Calculated properties

Within r2SCAN+rVV10, MgGa₂S₄ (magnesium thiogallate) [P-3m1, #164] is found to have a total magnetic moment per atom of 0.00 Bohr magnetons per atom.
Within r2SCAN+U, Li₄Mn₃O₈ [R-3m, #166] is found to have a shear modulus G of 61 GPa and an elastic modulus of 155 GPa.
Within an independent-particle absorption spectrum (r2SCAN, shifted to HSE06's gap), Bi₂O₂(TeO₃) [Aem2, #39] (gap: HSE06, wavelength: 633, thickness: 500) is found to have a calculated blueshift of the optical absorption onset from the electronic band gap of 0.19 eV, a n at 633 nm of 2.26 and a refractive-index anisotropy at 633 nm of 0.059. As measured, it has a refractive index of 2.46 (smirnite, at 589 nm, greatest principal value).
Within DFT-r2SCAN, a (031)-oriented Mg₂Pd₆P surface [Immm, #71] is found to have a work function Φ of 4.47 eV.